We ran transition-state theory on rev-vdW-DF2//r²SCAN+rVV10 on (cyclopentadienyl)tris(dimethylamido)hafnium adsorbed on a full inhibitor layer of benzaldehyde (bound by benzaldehyde → C7H5O* + ½ H2; 2.0 per nm²), less one molecule per cell, on W (110), bare (1.48 nm² cell) (remark: not checked against measurements; with estimated vibrations) and found that its Arrhenius activation energy of molecular desorption (250 °C) is 2.10 eV, its log10 of the rate constant of molecular desorption in s⁻¹ (150 °C) is -1.1, its log10 of the rate constant of molecular desorption in s⁻¹ (250 °C) is 3.7 and its log10 of the rate constant of molecular desorption in s⁻¹ (350 °C) is 7.0.
We ran transition-state theory on r²SCAN+rVV10 on Mo(CO)6 adsorbed on a full inhibitor layer of acetic acid (bound by AcOH + OH* → C2H3O2* + H2O; 3.4 per nm²), less one molecule per cell, on amorphous SiO2 with 4.1 OH/nm² (1.45 nm² cell) (remark: not checked against measurements; one patch of a glass that a learned potential made; the slab has a lower form; with estimated vibrations) and found that its Arrhenius activation energy of molecular desorption (250 °C) is 0.54 eV, its log10 of the prefactor of molecular desorption in s⁻¹ (250 °C) is 16.4, its log10 of the rate constant of molecular desorption in s⁻¹ (150 °C) is 10.0, its log10 of the rate constant of molecular desorption in s⁻¹ (250 °C) is 11.2 and its log10 of the rate constant of molecular desorption in s⁻¹ (350 °C) is 12.1.
When (cyclopentadienyl)tris(dimethylamido)hafnium adsorbed on a full inhibitor layer of pivalic acid (bound by tBuCOOH + NH2* → C5H9O2* + NH3; 3.4 per nm²), less one molecule per cell, on a-Si3N4 slab terminated by NH2 (4.3 nm⁻²) and NH (4.3 nm⁻²) (1.16 nm² cell) is calculated with transition-state theory on r²SCAN+rVV10 (remark: not checked against measurements; one patch of a glass that a learned potential made; the slab has a lower form; with estimated vibrations), the Arrhenius activation energy of molecular desorption (250 °C) is 0.71 eV, the log10 of the prefactor of molecular desorption in s⁻¹ (250 °C) is 19.1, the log10 of the rate constant of molecular desorption in s⁻¹ (150 °C) is 10.7 and the log10 of the rate constant of molecular desorption in s⁻¹ (250 °C) is 12.3.
When tricarbonyl(cycloheptatriene)molybdenum adsorbed on a full inhibitor layer of acetylacetone (enol) (bound by Hacac + OH* → C5H7O2* + H2O; 3.6 per nm²), less one molecule per cell, on amorphous Al2O3 with 7.2 OH/nm² (1.11 nm² cell) is calculated with transition-state theory on ωB97M-V//r²SCAN+rVV10 (remark: not checked against measurements; one patch of a glass that a learned potential made; the slab has a lower form; with estimated vibrations), the Arrhenius activation energy of molecular desorption (250 °C) is 0.69 eV, the log10 of the rate constant of molecular desorption in s⁻¹ (150 °C) is 9.7, the log10 of the rate constant of molecular desorption in s⁻¹ (250 °C) is 11.3 and the log10 of the rate constant of molecular desorption in s⁻¹ (350 °C) is 12.3.
We ran transition-state theory on HSE06-D3(BJ)//r²SCAN+rVV10 on dicarbonyl(cyclopentadienyl)(ethyl)ruthenium adsorbed on amorphous HfO2 with 6.7 OH per nm² (1.19 nm² cell) (remark: not checked against measurements; one patch of a glass that a learned potential made) and found that its Arrhenius activation energy of molecular desorption (250 °C) is 1.15 eV, its log10 of the rate constant of molecular desorption in s⁻¹ (150 °C) is 4.5, its log10 of the rate constant of molecular desorption in s⁻¹ (250 °C) is 7.2, its log10 of the rate constant of molecular desorption in s⁻¹ (350 °C) is 8.9 and its log10 of the rate constant of molecular desorption in s⁻¹ (450 °C) is 10.2.
When methoxo(methyl)bis(methylcyclopentadienyl)hafnium adsorbed on a full inhibitor layer of pyridine (bound by pyridine → pyridine*; 2.5 per nm²) on Ru (0001), bare (1.57 nm² cell) is calculated with transition-state theory on r²SCAN+rVV10 (remark: not checked against measurements; with estimated vibrations), the Arrhenius activation energy of molecular desorption (250 °C) is 0.80 eV, the log10 of the prefactor of molecular desorption in s⁻¹ (250 °C) is 18.8, the log10 of the rate constant of molecular desorption in s⁻¹ (150 °C) is 9.2, the log10 of the rate constant of molecular desorption in s⁻¹ (250 °C) is 11.0 and the log10 of the rate constant of molecular desorption in s⁻¹ (350 °C) is 12.2.